Formula	Functional	Remark	Defect segregation energy with respect to bulk NiSi2 (negative = bound) [eV]
diffusion of the pair of substitutional Al and a vacancy on Si sites along the Σ11 (113)[1-10] symmetric tilt grain boundary in fluorite NiSi2	DFT-r2SCAN	not checked against measurements	-0.54